First-principles data

Y2Ni2S5 (R3) by r²SCAN+rVV10 → net moment 0.00 μB per atom
BaFe4O7 (C2/c) by r²SCAN+U → largest atomic moment 3.68 μB, magnetisation 0.00 T, lead of parallel spins over the best other order -300 meV per magnetic atom
Gd3Nb4O3 (Pm) by r²SCAN → energy of formation -1.77 eV per atom
Mg3HfO5 (P63/mmc) by r²SCAN → net moment 0.00 μB per atom
Mn5Al2Si3 (Pmmm) by r²SCAN → density 5.41 g/cm³, cohesive energy 4.01 eV/atom, states at Fermi level 0.343 per eV per atom
NaTaWN4 (P4/nmm) by r²SCAN → energy of formation -0.62 eV per atom
silver metasilicate (P212121) by HSE06 under pressure (with r²SCAN's cells and pressures) → least direct HSE06 gap's slope with the logarithm of the volume 0.11 eV
SrAgNbO4 (Cc) by r²SCAN → density 5.65 g/cm³, energy above competing phases 59 meV/atom, cohesive energy 5.70 eV/atom
Ti3W4B8 (P42mc) by GGA-PBEsol → density 10.92 g/cm³, energy above competing phases 12 meV/atom, states at Fermi level 0.26 per eV per atom
Mn2Co (I4/mmm), (001) surface by r²SCAN → surface energy 1.90 J/m²
Au2AgGa (I-4) by r²SCAN → energy of formation -0.11 eV per atom
Nb4B (Pmmn) by r²SCAN → net moment 0.00 μB per atom